compound & space group & case & functional & g(EF), electronic density of states per atom at the Fermi level [states/(eV atom)] \\
\hline
cubic wolfram & Im-3m & C atoms randomly occupying interstitial sites, 6.0 for every 100 atomic sites of the perfect crystal & r²SCAN on PBEsol geometries & 0.46 \\
cubic iridium & Fm-3m & Si randomly substituted for Ir, 2.9 for every 100 atomic sites of the perfect crystal & PBEsol & 0.87 \\